Calculated properties

Calculations on a free-standing 2D crystal of Al₇GaTe₂Se₂S₄ with DFT (PBE) yield a ΔE_mix vs. isostructural 2D Al₄TeSeS₂ and 2D Ga₄TeSeS₂ of -9.975 meV atom⁻¹.